Calculated properties

Q: What does TASK on r2SCAN geometries give for cubic ZnS (F-43m) with Cl on 3.12% of the S sites (8.0×10²⁰ cm⁻³) (periodic array of neutral dopants, at the undoped r2SCAN lattice, no spin-orbit coupling) (remark: the same calculation in HSE06 missed its lab check; the sampled k-points may miss some valleys)?
A: The Fermi level above the valence band edge is 4.601 eV, the rise of the absorption edge is 0.905 eV, the optical effective mass of the electrons is 0.502 m_e and the unscreened plasma energy is 1.48 eV.

Task: estimate the LAK on r2SCAN geometries result for the F-43m GaSb host with tin incorporated at 1.56% of the gallium lattice positions (2.7×10²⁰ cm⁻³) (without spin-orbit coupling, r2SCAN+rVV10 cell size and shape kept as before doping, periodically spaced neutral dopants) (remark: the same calculation in HSE06 missed its lab check; the sampled k-points may miss some valleys).
Answer: Fermi level above the valence band edge 1.086 eV, rise of the absorption edge 0.364 eV, optical effective mass of the electrons 0.167 m_e and unscreened plasma energy 1.51 eV

Task: estimate the HSE06 on r2SCAN geometries result for C-doped BP (F-43m, 6.25% of B sites substituted, 2.7×10²¹ cm⁻³) (periodically doped with neutral impurities, r2SCAN cell parameters from before doping, excluding SOC) (remark: this method missed its lab check; the Fermi level is uncertain).
Answer: Fermi level above the valence band edge 2.308 eV

Task: estimate the r2SCAN meta-GGA result for wurtzite CdSe (P63mc) with In on 1.39% of the Cd sites (2.4×10²⁰ cm⁻³) (periodic array of neutral dopants, at the undoped r2SCAN+rVV10 lattice, no spin-orbit coupling) (remark: the same calculation in HSE06 missed its lab check).
Answer: Fermi level above the valence band edge 1.881 eV, rise of the absorption edge 0.852 eV, optical effective mass of the electrons 0.271 m_e and unscreened plasma energy 1.12 eV